formula & space group & system & functional & formation energy [eV] \\
\hline
GaBP2 & Pm & neutral Ga interstitial, pure-element reservoirs, 24-atom supercell & PBEsol & 4.0 \\